Simulation summary

HSE06 gives P_i in 2H-WSe2 (remark: a lower state may be missing; this method missed its lab check) a (0/-1) level relative to the valence band maximum of 0.38 eV and a (0/-1) level's depth below the conduction band minimum of 1.14 eV.
scalar-relativistic MP2 predicts that a two-atom system of uncharged Fe and Ni in free space (lowest electronic state found, spin-unrestricted) (remark: less sure, as one determinant describes the pair poorly; unlike r2SCAN's) has a net number of unpaired spins at a separation of 0.5 Å of 4 and a net number of unpaired spins at a separation of 1.8 Å of 6.
HISS gives interstitial H in amorphous In-Ga-Zn oxide (In:Ga:Zn = 1:2:1) (171-atom sample no. 5) (remark: a learned potential made the glass; not checked against measurements) an E_c − E(+1/-1) between the ground-state sites of the two charge states (q = -1: hydride only) of -0.02 eV and a depth of the thermodynamic transition level ε(+1/-1) below the CBM, using the most stable site for each charge of 0.25 eV.
r²SCAN on r²SCAN+rVV10 geometries predicts that a Cl atom (in ClMoO2; bonded to Mo) of reacted MoO2Cl2 (split into ClMoO2 (on In and O) and Cl (on In)) on C-type (bixbyite) In2O3(111) without adsorbates (coverage 0.56 per nm²) (remark: other products may be lower) has a Bader atomic charge q(Cl) in the electronic ground state of -0.48 e, a q_Bader(Cl) with the core hole (hole charge included) of 0.14 e and an increase in the adsorbate's Bader electron population with the core hole (an overestimate of the charge transfer) of 0.29.
rev-vdW-DF2 predicts that BN* → B* + N* on Al-terminated RuAl(100) (remark: this method missed its lab check) has an activation energy (E_a) relative to the adsorbed reactant state of 2.22 eV.
optB88-vdW//rev-vdW-DF2 gives surface decomposition of Al(CH3)BrCl* to Al(CH3)Br* + Cl* on the Al termination of Al3Ta(110) (remark: this method puts whole depositions too far uphill) a surface reaction energy ΔE, each adsorbate in its own cell of 0.47 eV.
r²SCAN + Landauer transport gives the L12 Al3Sc(111) / C11b WSi2(110) junction (listed from the bottom up, matched at 4:7 surface cells, strained by up to 2%, each crystal's close-packed rows turned from the last one's by 10°) (remark: this method missed its lab check on sharp joins of pure metals; an idealized interface; sensitive to the cell, as the crystal has few channels) an areal resistance of 7.54 fΩ m², an average electron reflection probability R from the lower Al3Sc side of 84.8 %, an average electron reflection probability on incidence from the upper WSi2 of 38.2 % and an area-normalised Landauer conductance, G/A of 0.08153 ×10¹⁵ S/m².
r2SCAN predicts that Nb in Im-3m (in shear on (001) along [100], other stresses relaxed) has a modulus of rigidity at low strain of 10.7 GPa.
LAK ΔSCF on r²SCAN geometries gives an O atom (neighbours Zn at 1.88 Å (which has 3 O), Zn at 2.11 Å (4 O), In at 2.15 Å (6 O), In at 2.21 Å (6 O); 2.75 Å from the defect) at an O vacancy holding one H (charge +1; as H on metal; the missing O was bonded to 1 Ga and 2 Zn; nearest metals Zn at 1.9 Å, Ga at 1.9 Å, Zn at 2.3 Å, Zn at 3.5 Å and In at 3.6 Å) in non-crystalline In–Ga–Zn oxide with [In]:[Ga]:[Zn] = 1:1:4 (remark: not checked against measurements; a learned potential made the glass; without the cell's charged background, about 0.2 eV higher per unit of positive charge) a ΔBE(O 1s) relative to the O mean in the defect-free film of 0.44 eV.
transition-state theory on optB88-vdW//r²SCAN+rVV10 gives the reaction Hf(NMe2)4 → Hf(NMe2)3* + NMe2* (Hf(NMe2)4 = tetrakis(dimethylamido)hafnium) at a full inhibitor layer of (dimethylamino)dimethyl(octyl)silane (bound by SiMe2(nOct)(NMe2) → SiC12H28N* + ½ H2; 1.3 per nm²) on Cu(111) (clean surface) (1.48 nm² cell, gas at 10 Pa) (remark: not checked against measurements; an unconfirmed saddle; the inhibitors move aside, over an unknown barrier; with estimated vibrations) a log10 of the first-order rate constant for reaction of the adsorbed species, in s⁻¹, at 250 °C of -3.9.
B3LYP-D4/C-PCM gives water-induced Si–Ge bond scission in aqueous SiH(SiH3)2-GeH3 (a molecular model of SiGe) (3 further explicit waters, in pure water, direct path with no adduct) (remark: this method missed its lab check; ωB97M-V's barriers for Ge and SiGe are far above those from measured etch rates) a ΔG at 25 °C from the lower to the upper of the two points defining the ωB97M-V barrier of 144.6 kJ/mol.
r²SCAN on PBEsol geometries predicts that a random distribution of Ru on the Ta sublattice of TaC in Fm-3m (2.9 per 100 lattice sites, or 6% of the Ta sites) has an estimated relative weight of Ta states in the Fermi-level PDOS of 76 %, an estimated relative weight of C states in the Fermi-level PDOS of 15 % and an estimated relative weight of Ru states in the Fermi-level PDOS of 9 %.